First-principles data

When HgMn3S2Te2 (R3m) is calculated with GGA-PBEsol, the calculated density is 5.458 g/cc, the average nearest-neighbor distance is 2.512 angstrom, the length of lattice vector a is 4.179 angstrom, the c-axis lattice parameter is 41.33 angstrom and the average distance from the Mn site to its 4 nearest neighbors is 2.523 angstrom. When KInF3 (R-3) is calculated with r2SCAN meta-GGA, the calculated density is 3.793 g/cc, the average nearest-neighbor distance is 2.255 angstrom, the length of lattice vector a is 6.536 angstrom, the c-axis lattice parameter is 14.98 angstrom and the mean first-shell distance at the F site is 2.093 angstrom. We ran r2SCAN meta-GGA on Ba2Zn7Ga (P-4m2) and found that its calculated density is 6.060 g/cc, its average nearest-neighbor distance is 2.778 angstrom, its length of lattice vector a is 4.495 angstrom, its c-axis lattice parameter is 10.88 angstrom and its average distance from the Ga site to its 4 nearest neighbors is 2.635 angstrom. We ran r2SCAN meta-GGA on CoPdSi4 (R-3m) and found that its calculated density is 5.475 g/cc, its average nearest-neighbor distance is 2.316 angstrom, its length of lattice vector a is 3.858 angstrom, its c-axis lattice parameter is 19.61 angstrom and its average distance from the Co site to its 8 nearest neighbors is 2.320 angstrom. We ran GGA-PBEsol on CuSnCl3 (Pm) and found that its calculated density is 3.610 g/cc, its average nearest-neighbor distance is 2.352 angstrom, its length of lattice vector a is 5.759 angstrom, its b-axis lattice constant is 3.999 angstrom, its c-axis lattice parameter is 5.908 angstrom and its conventional unit-cell parameter β is 102.6 deg. When ScSn2TaO6 (Fm-3m) is calculated with HSE06 hybrid DFT, the calculated density is 6.996 g/cc, the average nearest-neighbor distance is 2.162 angstrom, the length of lattice vector a is 8.098 angstrom and the average distance from the Sn site to its 12 nearest neighbors is 2.864 angstrom. We ran GGA-PBEsol on Rh5Mn (P-3m1) and found that its calculated density is 12.04 g/cc, its average nearest-neighbor distance is 2.594 angstrom, its length of lattice vector a is 2.649 angstrom, its c-axis lattice parameter is 12.91 angstrom and its average distance from the Mn site to its 12 nearest neighbors is 2.594 angstrom. When PbZnSSe (P63mc) is calculated with HSE06 hybrid DFT, the calculated density is 5.546 g/cc, the average nearest-neighbor distance is 2.531 angstrom, the length of lattice vector a is 4.094 angstrom, the c-axis lattice parameter is 15.83 angstrom and the average distance from the Pb site to its 4 nearest neighbors is 2.894 angstrom. When B2 NiAl is calculated with r2SCAN meta-GGA, the calculated density is 6.071 g/cc, the average nearest-neighbor distance is 2.478 angstrom, the length of lattice vector a is 2.862 angstrom and the shortest interatomic distance involving Ni is 2.478 angstrom. Experiment gives it a density of 5.86 g/cm³ and a = 2.88 Å (CsCl type, 298 K). We ran HSE06 hybrid DFT on MgAl2O4 spinel (ε_biax = -1% in the (110) plane) and found that its calculated density is 3.634 g/cc, its average nearest-neighbor distance is 1.907 angstrom, its distance from aluminum to the closest atom in its first coordination shell is 1.902 angstrom, its longest Al bond length in the first coordination shell is 1.914 angstrom and its relative change in the (110) interplanar spacing is 0.635 %. As measured, unstrained MgAl2O4 (spinel, Fd-3m) has a density of 3.6 g/cm³ (296 K). When K5Br4I (C2/m) is calculated with r2SCAN meta-GGA, the calculated density is 2.826 g/cc, the average nearest-neighbor distance is 3.305 angstrom, the length of lattice vector a is 15.72 angstrom, the b-axis lattice constant is 4.742 angstrom, the c-axis lattice parameter is 11.62 angstrom and the conventional unit-cell parameter β is 119.5 deg. We ran r2SCAN meta-GGA on Ti7Mo (P4/mmm) and found that its calculated density is 5.300 g/cc, its average nearest-neighbor distance is 2.765 angstrom, its length of lattice vector a is 4.549 angstrom, its c-axis lattice parameter is 6.525 angstrom and its mean first-shell distance at the Ti site is 2.937 angstrom.